First-principles data

cleavage of the In–N bond by aqueous HF₂⁻ in the In(OH)₂(H₂O)-NHIn(OH)₂(H₂O) cluster model of InN, 3 additional explicit water molecules, 1 M etchant, pathway in which the metal first binds the incoming group
functional: LC-ωPBE-D3(BJ)/SMD//B3LYP-D4
remark: this method missed its lab check; the metal has fewer neighbors than in many solids, so may react far more easily than its film; the metal may hold too few waters; ωB97M-V's barriers on metals are below measured ones; forms with a further bridge, which can be much lower, were left out
Gibbs energy barrier at 25 °C (largest rise from the reactants or any minimum reached first): 73.8 kJ/mol
log10 of the Eyring rate per bond in s⁻¹ (25 °C, 1 mol/L of etchant): -0.1

single Pt atom on free-standing monolayer 1H-MoS₂ with one S of the top layer substituted by O, transition state for permeation through the layer
functional: r²SCAN+rVV10
shortest Pt-Mo distance: 2.40 Å
deformation energy of the sheet: 7.17 eV

interstitial Ga in amorphous Al₂O₃, +1 charge state, average over supercells
functional: HSE06 on r²SCAN geometries
remark: not checked against measurements; a learned potential made the glass; a lower path may be missing
barrier to migrate 10 Å from its lowest site: 3.71 eV

an isolated pair of neutral Pd and Sb atoms, lowest electronic state found, head-on collision, by centre-of-mass energy
functional: scalar-relativistic r²SCAN
remark: not checked against measurements
distance of closest approach (at 1000 eV): 0.715 Å
distance of closest approach (at 3000 eV): 0.517 Å

baddeleyite-type hafnium oxide, Cu_Hf defect, spin-1 center in the -1 charge state, symmetry close to C1
functional: r²SCAN on HSE06 geometries
remark: the ground state is unsure
net spin on all the Cu atoms: 0.98 electrons
net spin on all the Hf atoms: 0.01 electrons
net spin on all the O atoms: 1.02 electrons

reduced-density amorphous InGaZnO₄ (ρ = 4.75 g cm⁻³), O atom (bonded to 1 In, 1 Ga and 1 Zn; 3.28 Å from the defect) at interstitial H (charge -1; as H on metal; nearest metals Ga at 1.6 Å, Zn at 2.4 Å, Ga at 3.3 Å, Zn at 3.4 Å and Zn at 3.5 Å)
functional: r2SCAN meta-GGA
remark: such values missed their lab check; a learned potential made the glass; usually not the lowest form at this charge
quadrupole coupling C_Q of ¹⁷O: 4.16 MHz
field-gradient asymmetry η: 0.29

nitrogen vacancy near the Al₂O₃/Al₀.₂₅Ga₀.₇₅N(0001) interface, Al₂O₃ on Ga-face Al₀.₂₅Ga₀.₇₅N(0001), interface 1, 4.0 Å deep in the Al₀.₂₅Ga₀.₇₅N, 2 Al + 2 Ga neighbours
functional: HSE06 hybrid DFT
remark: one site in one model; this method missed its lab check
transition level above valence band of Al0.25Ga0.75N (+3/+1): 0.61 eV
transition level below conduction band of Al0.25Ga0.75N (+3/+1): 3.11 eV
transition level above valence band of amorphous Al2O3 (+3/+1): 0.82 eV
transition level below conduction band of amorphous Al2O3 (+3/+1): 4.62 eV
transition level above valence band of Al0.25Ga0.75N (+1/0): 3.32 eV
transition level below conduction band of Al0.25Ga0.75N (+1/0): 0.40 eV

amorphous indium gallium zinc oxide with an atomic ratio of In:Ga:Zn = 1:3:2, Ga atom (bonded to 5 O; to 4 O without the defect; 3.51 Å from the defect) at an O vacancy (charge +2; the missing O was bonded to 3 Ga; nearest metals Ga at 1.7 Å, Ga at 1.9 Å, Zn at 3.1 Å, Zn at 3.3 Å and Ga at 3.4 Å)
functional: LAK on r²SCAN geometries
remark: such values missed their lab check; a learned potential made the glass; includes a lasting rearrangement of the glass
quadrupole coupling C_Q of ⁷¹Ga: -12.0 MHz

gallium zinc oxide (amorphous, 2 Ga per 1 Zn), Ga atom (neighbours O at 1.79, 1.82 and 1.83 Å; nearest metal Ga at 2.87 Å; 2.15 Å from the defect) at an O vacancy holding one H (charge 0; as H on metal; the missing O was bonded to 2 Ga and 1 Zn; nearest metals Zn at 1.6 Å, Ga at 1.9 Å, Ga at 2.2 Å, Zn at 3.3 Å and Zn at 3.6 Å)
functional: r2SCAN meta-GGA
remark: not checked against measurements; a learned potential made the glass; this method's Ga and In couplings were 30 to 70% too small in two measured radicals; the isotropic part lacks core polarization; this form is never the stable one in HSE06
isotropic ⁶⁹Ga hyperfine coupling: 348 MHz
principal ⁶⁹Ga hyperfine value (smallest in size): 300 MHz
principal ⁶⁹Ga hyperfine value (middle in size): 307 MHz
principal ⁶⁹Ga hyperfine value (largest in size): 439 MHz

zinc-blende GaP (space group F-43m), vacancy of Ga, charge -2, spin 1/2, about C3v symmetry, nucleus: Ga with 4 P at 2.32 to 2.39 Å, 4.48 Å from the atom with the most spin, mean of 6 alike
functional: PBEsol on HSE06 geometries
net spin on the atom (in its Voronoi cell): 0.001 electrons

an isolated pair of neutral Zn and Ga atoms, lowest electronic state found, relative to the separate atoms
functional: scalar-relativistic r²SCAN
remark: not checked against measurements
interaction energy (2 Å apart): 0.636 eV
interaction energy (2.2 Å apart): -0.147 eV
interaction energy (2.4 Å apart): -0.429 eV

amorphous SiO2 with 4.1 OH per nm², N,N-dimethylaniline adsorbed, 1.45 nm² cell
functional: transition-state theory on optB88-vdW//r²SCAN+rVV10
remark: not checked against measurements; one patch of a glass that a learned potential made; the slab has a lower form
Arrhenius activation energy of molecular desorption (250 °C): 1.21 eV
log10 of the rate constant of molecular desorption in s⁻¹ (150 °C): 3.2
log10 of the rate constant of molecular desorption in s⁻¹ (250 °C): 6.0
log10 of the rate constant of molecular desorption in s⁻¹ (350 °C): 7.8
log10 of the rate constant of molecular desorption in s⁻¹ (450 °C): 9.1